At the r2SCAN meta-GGA level, Hf3SiO8 in I-42m shows a magnetization M of 0.00 Bohr magnetons per atom. According to r2SCAN+rVV10, Cd2Sn2SbAs3 in C2 has a magnetization M of 0.00 Bohr magnetons per atom. According to r2SCAN+rVV10, AlBaPd2 in No. 59 has a magnetization M of 0.00 Bohr magnetons per atom. According to r2SCAN meta-GGA, Be2GaTi2 in No. 65 has a magnetization M of 0.00 Bohr magnetons per atom. At the r2SCAN meta-GGA level, Gd3SbO7 in Cmcm (remark: the magnetic order is undecided) shows a magnetization M of 0.00 Bohr magnetons per atom. At the r2SCAN+rVV10 level, CuSb in P63/mmc shows a magnetization M of 0.00 Bohr magnetons per atom. At the HSE06 hybrid DFT level, O10Sn4Ti in No. 2 shows a magnetization M of 0.00 Bohr magnetons per atom. According to r2SCAN meta-GGA, Pr3Pd7As4 in C2/m (remark: 4f moments left out) has a magnetization M of 0.00 Bohr magnetons per atom.